DFT results

The (101) surface of CaRu2B2 (Fddd) was studied in DFT (r2SCAN), where its work function equals 3.39 eV.